Simulation summary

| formula | system | functional | remark | result |
|---|---|---|---|---|
| wurtzite aluminum nitride | Li–Ti defect pair (LiAl–TiAl), charge -2, spin 1/2, about Cs symmetry, nucleus: Al with 4 N at 1.85 to 1.90 Å, 3.21 Å from the atom with the most spin, mean of 2 alike | HSE06 | the isotropic part lacks core polarization | principal ²⁷Al hyperfine value (smallest in size) 7.74 MHz; principal ²⁷Al hyperfine value (middle in size) 8.56 MHz; principal ²⁷Al hyperfine value (largest in size) 10.7 MHz |
| IrCp(CO)2 adsorbed on Ir(111) precovered with 1.2 (Cp) per nm² | 1.61 nm² cell | r2SCAN+rVV10//rev-vdW-DF2 | the same calculation in rev-vdW-DF2 missed its lab check on clean surfaces; an adsorbate's ring lies on the surface, and has nearly left its metal | adsorption energy (negative if bound) -3.83 eV; change in adsorption energy from the clean surface (positive if weaker) 0.25 eV |
| N2O* → NO* + N* on Mo(110) precovered with 1.8 CH2CHCHCH2/nm² | 1.12 nm² cell | r2SCAN+rVV10//rev-vdW-DF2 | not checked against measurements; the layer rearranges into a higher form than its reference, and a lower one may exist; an adsorbed state may be short-lived; it may split as it lands; the layer rearranges into a lower form than its reference; the layer has a lower arrangement that the search missed | reaction energy (each species adsorbed separately) -2.54 eV |
| clean α-quartz SiO2(0001), its surface capped by siloxane (Si-O-Si) bridges | band of the N-C stretch of CH2 bonded to C and N (mixed with the Si-N stretch of N bonded to two C and two Si; the 2nd highest in wavenumber of 3 such; one mode per cell) at the reacting site after the step Hf(NEtMe)4 → Hf(NEtMe)3* + NEtMe*, 1.4 nm² cell | r2SCAN+rVV10 | the product may have lower forms | mean length of the stretching bonds 1.563 Å; Cartesian force constant between the bond's two atoms (along the bond) 6.3 eV/Å² |